## YCdNS [R-3m], on the lattice of YZnNS
r²SCAN+D3(BJ) results
lowest optical phonon at the zone centre (negative if imaginary): 56.79 cm⁻¹